Calculated properties

FeSi-type ruthenium monosilicide (P2_13, no. 198), Ge atom occupying a Si lattice site (Ge_Si), substitution level 1/16 by PET-OMAD-S (machine-learned potential) => substitution energy 0.83 eV
LaOH (P4/nmm), N substituting for O, 1 in 8 by PBE => substitution energy 5.52 eV